Simulation summary

Task: estimate the HISS result for V_O near the a-Y$_{2}$O$_{3}$/a-SiO$_{2}$ interface (distance to interface 1 = 4.3 Å, in a-SiO$_{2}$, Si coordination number 2) (remark: one site in one model; a metastable level in HSE06; not converged with the cell's size; the same calculation in HSE06 missed its lab check).
Answer: (+2/+1) charge transition level above the VBM of amorphous Y$_{2}$O$_{3}$ 3.21 eV